Computed values

1. MgLa2SnO6 (space group R-3), +2.4% uniaxial strain along [0001], other dimensions held: HISS frequency of the lowest Γ-point optical mode (negative values denote imaginary frequencies) -56.53 cm⁻¹
2. rhombohedral ScGdO2 (space group No. 166), at 12 GPa: r²SCAN frequency of the lowest Γ-point optical mode (negative values denote imaginary frequencies) 129.9 cm⁻¹
3. cubic PbTiO3 (space group Pm-3m): PET-MAD-S 1.6 (machine-learned potential) frequency of the lowest Γ-point optical mode (negative values denote imaginary frequencies) -168.3 cm⁻¹
4. orthorhombic CoMo2B2 (space group No. 71), +1% (001) biaxial strain, out-of-plane dimension fixed: PET-OMAD-S (machine-learned potential) frequency of the lowest Γ-point optical mode (negative values denote imaginary frequencies) 200.3 cm⁻¹
5. SrAgO2 (space group P4/mmm): r²SCAN frequency of the lowest Γ-point optical mode (negative values denote imaginary frequencies) 98.87 cm⁻¹
6. orthorhombic Zr2Mg2SrO7 (space group No. 44), cell parameters taken from SrMg2Ti2O7: r²SCAN frequency of the lowest Γ-point optical mode (negative values denote imaginary frequencies) 53.68 cm⁻¹, orientationally averaged electronic relative permittivity ε_r,∞ 3.955, n_avg (long-wavelength limit, mean over directions) 1.989
7. tetragonal CrZrN (space group No. 129): HSE frequency of the lowest Γ-point optical mode (negative values denote imaginary frequencies) 83.42 cm⁻¹
8. hexagonal ZrScN (space group No. 187): HSE12s frequency of the lowest Γ-point optical mode (negative values denote imaginary frequencies) 49.33 cm⁻¹
9. tetragonal KNaSe (space group No. 129): GGA-PBEsol frequency of the lowest Γ-point optical mode (negative values denote imaginary frequencies) -67.53 cm⁻¹, orientationally averaged electronic relative permittivity ε_r,∞ 4.202, n_avg (long-wavelength limit, mean over directions) 2.050
10. cubic PdNiCa2 (space group No. 225): PET-OMat-S (machine-learned potential) frequency of the lowest Γ-point optical mode (negative values denote imaginary frequencies) 73.20 cm⁻¹
11. monoclinic La4Se3SCl4 (space group No. 6), biaxially strained by -1.2% in the (001) plane: r²SCAN frequency of the lowest Γ-point optical mode (negative values denote imaginary frequencies) 59.44 cm⁻¹, orientationally averaged electronic relative permittivity ε_r,∞ 6.193, n_avg (long-wavelength limit, mean over directions) 2.489
12. tetragonal CoLaP (space group No. 109), biaxially strained by -0.8% in the (001) plane: r²SCAN frequency of the lowest Γ-point optical mode (negative values denote imaginary frequencies) 83.52 cm⁻¹
13. cubic FeBaO3, +2.4% (111) biaxial strain, out-of-plane dimension fixed: r²SCAN frequency of the lowest Γ-point optical mode (negative values denote imaginary frequencies) -179.5 cm⁻¹
14. Cu2O3 (space group Fdd2): r²SCAN frequency of the lowest Γ-point optical mode (negative values denote imaginary frequencies) 155.2 cm⁻¹, κ_l,avg (300 K) 27.95 W m⁻¹ K⁻¹, average κ_L at room temperature (isotopically pure) 28.71 W m⁻¹ K⁻¹
15. pyrite-type GeN2 (space group Pa-3), +1.5% biaxial strain in the (001) plane, other dimensions held: r2SCAN+D3(BJ) frequency of the lowest Γ-point optical mode (negative values denote imaginary frequencies) 219.1 cm⁻¹, orientationally averaged electronic relative permittivity ε_r,∞ 6.900, n_avg (long-wavelength limit, mean over directions) 2.627
16. SrPtO3 (space group Cmcm): GGA-PBEsol frequency of the lowest Γ-point optical mode (negative values denote imaginary frequencies) 103.3 cm⁻¹